Computed values

Crystal, Functional, Remark, Thermochemical threshold energy at 0 K [eV]
reaction MoO3(g) + e⁻ → MoO2⁺(g) + O⁻(g) + e⁻, ωB97M-V//ωB97X-D3(BJ), not checked against measurements, 12.86